monoclinic HfO2 (P21/c), interstitial Co, net spin 2 μB at charge +1 and 1 μB at charge 0, in a metastable form at charge 0
functional: HISS
remark: the host also self-traps holes; such values missed their lab check
emission width at 0 K (hole capture at charge 0): 0.46 eV